{"formula": "triclinic Au₂GeF₈", "sg": "P-1", "xc": "HSE06", "calculated minimum vertical gap between the valence and conduction bands [eV]": 3.02}
{"formula": "hexagonal barium gallate", "sg": "P6₃", "xc": "r²SCAN", "bulk modulus K [GPa]": 80}
{"formula": "gamma-molybdenum monocarbide", "sg": "P-6m2", "xc": "r²SCAN+rVV10", "modulus of rigidity [GPa]": 258, "elastic modulus (E) [GPa]": 628}
{"formula": "trigonal GaGeO₃", "sg": "P-31m", "case": "temperature: 300, mass of: Ga, mass: 280.0", "xc": "Boltzmann equation in r²SCAN, with Ga's mass set to 280", "directionally averaged κL at 300 K from the r2SCAN phonon BTE with one element's mass altered [W/mK]": 21.08, "largest eigenvalue of κ_lat (r2SCAN, phonon BTE, T = 300 K, one element's mass altered) [W/mK]": 23.61, "lattice thermal conductivity along the least conductive direction at 300 K (BTE, r2SCAN, one element's atomic mass modified) [W/mK]": 16.01, "κL,max/κL,min at 300 K (r²SCAN, BTE, mass of one element modified)": 1.47, "orientationally averaged lattice thermal conductivity κl at 300 K with monoisotopic elements and mass substitution on one species (Peierls–Boltzmann equation, r2SCAN) [W/mK]": 21.61, "mean relative phonon linewidth at 300 K (BTE, r2SCAN, one element's mass changed) [%]": 1.09}